2L-SnS₂ (antiparallel, AbC AcB → AbC BaC sliding), out-of-plane pressure of 2 GPa, stacking labeled bottom to top, anions in uppercase by r2SCAN+rVV10 (remark: not checked against measurements) → energy of a shear domain wall (Frenkel-Kontorova model) 1.057 eV/nm, energy of a tensile domain wall (Frenkel-Kontorova model) 1.719 eV/nm, width of a tensile domain wall (Frenkel-Kontorova model) 4.37 nm
pair of neutral Mo and Lu atoms in vacuum, lowest electronic state found, classical scattering, repulsive part of the potential, Lu projectile on a stationary Mo target, lab-frame energy by scalar-relativistic r2SCAN (remark: not checked against measurements) → nuclear stopping cross section (at 282 eV) 605 eV Å², nuclear stopping cross section (at 847 eV) 1210 eV Å², nuclear stopping cross section (at 2824 eV) 2390 eV Å², nuclear stopping cross section (at 8471 eV) 4030 eV Å²
a-Si₃N₄ slab terminated by NH₂ (4.3 nm⁻²) and NH (4.3 nm⁻²), reaction [C6H5S]* + Mo(CO)6 → [C6H5S]Mo(CO)5* + CO at a full inhibitor layer of benzenethiol (bound by PhSH + NH2* → C6H5S* + NH3; 3.4 per nm²), 1.16 nm² of surface per supercell by rev-vdW-DF2//r2SCAN+rVV10 (remark: not checked against measurements; its edge-sharing tetrahedra may be unusually reactive; one patch of a glass that a learned potential made; the separated products may be too high; the slab has a lower form) → reaction energy (from the separated reactants to the separated products) 1.90 eV
Σ59 (7-13)[11-2] symmetric tilt grain boundary in rock-salt ZrN by r²SCAN → shortest N-N distance 2.81 Å, shortest N-Zr distance 2.13 Å, shortest Zr-Zr distance 3.00 Å
4H-SiC, Oᵢ–O_C center, 4H polytype, charge +2, on the C site with 4 Si at 1.88 to 1.90 Å, atom: O with 1 C at 1.46 Å and 1 Si at 1.60 Å, part of the defect by r²SCAN → Bader charge of O (ground state) -1.43 e
Y/Ta co-doped tetragonal ZrO₂ (P42/nmc) with 3.12% Y and 3.12% Ta on the cation sites, 0 GPa, Zr₃₀YTaO₆₄ quasirandom supercell, single configuration by r2SCAN+rVV10 (remark: not checked against measurements) → mean optical permittivity 5.09
gaseous Si(NMe2)3(OH), name: tris(dimethylamino)(hydroxy)silane by B2GP-PLYP-D3(BJ)//ωB97X-D3(BJ) (remark: not checked against measurements) → vertical ionization energy 7.82 eV, adiabatic ionization energy 7.16 eV
dissociative (e,2e) reaction of gas-phase NClBr₂ leading to neutral NClBr and the Br⁺ ion by B2GP-PLYP-D3(BJ)//ωB97X-D3(BJ) (remark: not checked against measurements) → thermochemical threshold energy at 0 K 12.75 eV
MoSi2, step along [1-11] on the (110) surface, C11b structure, unreconstructed, one layer high, from the vicinal (2 1 -1) surface with terraces 5.9 Å wide, lowest-energy edge termination in PBEsol at midway chemical potentials, whose least coordinated atom is Si with 5 neighbours, stoichiometric by LDA on rescaled PBEsol geometries (remark: such dipoles came out smaller than the few measured ones) → step dipole moment per period (positive if it lowers the work function) -0.194 D
low-density a-InGaZnO₄ (ρ = 4.75 g/cm³), Zn atom (bonded to 3 O; 3.06 Å from the defect) at an O vacancy holding one H (charge -1; as H on metal; the missing O was bonded to 1 In and 2 Ga; nearest metals Ga at 1.6 Å, Ga at 1.8 Å, In at 2.3 Å, Zn at 3.2 Å and Zn at 3.2 Å) by r²SCAN (remark: such values missed their lab check; a learned potential made the glass; metals trap two of the electrons, and in HSE06 such forms are almost never as stable as charge +1) → quadrupole coupling C_Q of ⁶⁷Zn 48.0 MHz, field-gradient asymmetry η 0.28
the aqueous equilibrium [Pt(OH)3(H2O)3]⁺ ⇌ [Pt(OH)4(H2O)2] + H⁺ by ωB97M-V/C-PCM//B3LYP-D4 with no outer waters and a literature proton hydration energy (remark: the same calculation in ωB97M-V/SMD missed its lab check) → pKa at 25 °C -1.6
aqueous conversion of [Y(HO2)2(OH)(H2O)3] (distorted dodecahedral, singlet, ligand bound by 2 O and 2 OH, protonated at coordinated O ×2) to [Y(HO2)2(OH)(H2O)5] (capped square antiprismatic, singlet, ligand bound by 2 O and 1 OH, protonated at O and coordinated O), balanced by liquid water; ligand, in any protonation state: peroxide by PBE0-D3(BJ)/SMD//B3LYP-D4 with no outer waters (remark: not checked against measurements) → standard Gibbs energy change at 25 °C 27.8 kJ/mol
amorphous SiO₂ surface with an OH density of 4.1 nm⁻², tricarbonyl(2,3-dimethylbutadiene)ruthenium adsorbed on a full inhibitor layer of (dimethylamino)trimethylsilane (bound by SiMe3(NMe2) + H* → SiC3H9* + C2H7N; 2.8 per nm²), less one molecule per cell,, 1.45 nm² of surface per supercell by transition-state theory on optB88-vdW//r2SCAN+rVV10 (remark: not checked against measurements; one patch of a glass that a learned potential made; the slab has a lower form; with estimated vibrations) → log10 of the rate constant of molecular desorption in s⁻¹ (150 °C) 9.5, log10 of the rate constant of molecular desorption in s⁻¹ (250 °C) 11.2, log10 of the rate constant of molecular desorption in s⁻¹ (350 °C) 12.4
electron ionization of gaseous Si(OH)₄ with neutral loss of Si(OH)₃ to leave OH⁺ and 2 free electrons by r2SCAN-D4//ωB97X-D3(BJ) (remark: not checked against measurements) → thermochemical threshold energy at 0 K 18.60 eV
CH₃NHC_ads on nickel (111) by rev-vdW-DF2 → net Bader charge on the adsorbate -0.15 e, work function change on adsorption (one adsorbate per 0.85 nm²) -1.19 eV, highest harmonic wavenumber of the adsorbate 3437 cm-1
Ru diffusing along the (10-12) grain boundary with symmetric tilt about [1-210] in hexagonal close-packed Ru by r²SCAN (remark: this method missed its lab check) → activation energy including any defect formation (along [1-210]) 3.65 eV, activation energy including any defect formation (along [10-1-1]) 4.13 eV
wurtzite-structure AlN with 16.7% of its cation sites occupied by B, Al₄₀B₈N₄₈ SQS (one configuration), (0001) film strained biaxially by -3%, homogeneous +P to -P or reverse switching through the layered hexagonal structure by LDA → spontaneous polarization (half the charge switched along c) 159.8 μC/cm²
gas-phase dissociation dmbd → CH3CCH2 + CH3CCH2, parent molecule: 2,3-dimethyl-1,3-butadiene by r2SCAN-D4//ωB97X-D3(BJ) (remark: not checked against measurements) → bond dissociation energy at 0 K 4.22 eV
hydroxylated α-Al2O3(0001), with 15.3 bridging OH per nm², band of the bend of OH bonded to two Al (the 2nd highest in wavenumber of 3 such; 2 modes per cell) at the reacting site after the step O-H* + SiMe3(NMe2) → O-SiMe3* + HNMe2, 1.4 nm² cell by r2SCAN+rVV10 (remark: not checked against measurements; the product may have lower forms; less sure, as it couples to atoms that were held) → infrared intensity (per cell, field normal to the surface) 4.4 km/mol
Si(OSiH₃)(OH)₂–CH₃ + F⁻(aq) (Si–C cleavage, low-k OSG cluster model), associative pathway, 3 additional explicit waters, etchant concentration 1 mol/L by ωB97M-V/C-PCM//B3LYP-D4 (remark: this method missed its lab check; the change with temperature is unreliable) → log10 of the Eyring rate per bond in s⁻¹ (80 °C, 1 mol/L of etchant) -12.2
H/Si(100)-(2×1) (1 H on each dimer atom), ordered monolayer of the alkene C10H20 (Si-H* + R-CH=CH2 → Si-CH2CH2R*, R = octyl), molecules packed at 3.38 per nm², 2 to a cell by rev-vdW-DF2 (remark: this kind of calculation missed its lab check; such changes were mostly too negative) → change in work function on coating (the step in the vacuum level, with no band bending) -0.71 eV
the reaction SiIN(CH3)2* → N(CH3)2* + SiI* on Si-terminated TaSi2(10-12) by r2SCAN+rVV10//rev-vdW-DF2 (remark: the same calculation in rev-vdW-DF2 missed its lab check) → activation barrier from the adsorbed reactant 0.45 eV
IrHCl₂⁺ + H + 2e⁻ channel in electron ionization of gaseous IrH₂Cl₂ by CCSD(T)//ωB97X-D3(BJ) (remark: not checked against measurements) → thermochemical threshold energy at 0 K 12.46 eV
gas-phase dissociation nBuNH2⁺ → NH2CH2CH2 + C2H5⁺, parent molecule: butylamine by ωB97M-V//ωB97X-D3(BJ) (remark: not checked against measurements) → dissociation energy at 0 K 3.17 eV
vacancy of W beside O on Se's site in free-standing monolayer 2H-WSe2 by r2SCAN+rVV10 (remark: not checked against measurements) → binding energy (positive if they attract) (between neutral defects) 0.42 eV
gas-phase protolysis MoO2Br2 + (CH3)2NNH2 → MoO2(CH3N(CH3)NH)Br + HBr by PW6B95-D3(BJ)//ωB97X-D3(BJ) (remark: the same calculation in ωB97M-V missed its lab check on activation energies) → activation enthalpy at 298 K (from separated reactants, singlet path) 10.2 kJ/mol
cerium-doped Hf₀.₅Zr₀.₅O₂ in the polar Pca2_1 phase, Ce on 6.25% of cation sites, (001) film with ε_xx = ε_yy = -1% in the film plane, one Hf₁₅Zr₁₅Ce₂O₆₄ SQS supercell, homogeneous reversal, former spacer layers carrying the polarization afterwards and former polar layers acting as spacers by HSE06 on r2SCAN+rVV10 geometries (remark: not checked against measurements) → switching barrier 48.8 meV per formula unit
CH₃C(N)NC(CH₂)CHO_ads on copper (111) by rev-vdW-DF2 → shortest bond from adsorbate C to surface Cu 2.08 Å, shortest bond from adsorbate O to surface Cu 2.12 Å, shortest bond from adsorbate N to surface Cu 1.93 Å, longest C-C bond length within the adsorbate 1.50 Å, C-O bond length within the adsorbate 1.33 Å, longest C-N bond length within the adsorbate 1.36 Å
P21/c-phase Hf₀.₅Zr₀.₅O₂ with 6.25% of cation sites La, 6.25% of cation sites Sc and 3.12% of O sites vacant to compensate charge, 0 GPa, Hf₁₄Zr₁₄La₂Sc₂O₆₂ quasirandom supercell, single configuration by r2SCAN+rVV10 (remark: not checked against measurements) → shortest edge of the pseudocubic cell 5.144 Å, middle edge of the pseudocubic cell 5.217 Å, longest edge of the pseudocubic cell 5.282 Å
Ti-O bond scission by aqueous HF₂⁻ in Ti(OH)₃-OSi(OH)₃ (a model cluster for Ti silicate), explicit solvation by 3 further H2O, 1 mol dm⁻³ etchant, mechanism in which the metal first coordinates the new ligand by ωB97M-V/SMD//B3LYP-D4 (remark: this method missed its lab check; the change with temperature is unreliable; the metal has fewer neighbors than in many solids, so may react far more easily than its film; the metal may hold too few waters; ωB97M-V's barriers on metals are below measured ones; forms with a further bridge, which can be much lower, were left out) → Gibbs energy barrier at 80 °C (largest rise from the reactants or any minimum reached first) 57.1 kJ/mol, log10 of the Eyring rate per bond in s⁻¹ (80 °C, 1 mol/L of etchant) 4.4
Sr/Ti co-substituted wurtzite GaN with cation-site fractions of 8.33% Sr and 8.33% Ti, 0 GPa, Ga₄₀Sr₄Ti₄N₄₈ quasirandom supercell, single configuration by r2SCAN+rVV10 → density 5.772 g/cm³, effective polar phonon frequency (perpendicular to c) 512 cm-1, effective polar phonon frequency (along c) 468 cm-1
amorphous MoO₃ with 4.1 OH/nm² (model of the native oxide on Mo), (benzene)(1,3-cyclohexadiene)ruthenium adsorbed, 1.46 nm² of surface per supercell by transition-state theory on r2SCAN+rVV10 (remark: not checked against measurements; one patch of a glass that a learned potential made) → Arrhenius activation energy of molecular desorption (250 °C) 1.67 eV, log10 of the prefactor of molecular desorption in s⁻¹ (250 °C) 18.3, log10 of the rate constant of molecular desorption in s⁻¹ (150 °C) -1.6, log10 of the rate constant of molecular desorption in s⁻¹ (250 °C) 2.2, log10 of the rate constant of molecular desorption in s⁻¹ (350 °C) 4.8, log10 of the rate constant of molecular desorption in s⁻¹ (450 °C) 6.6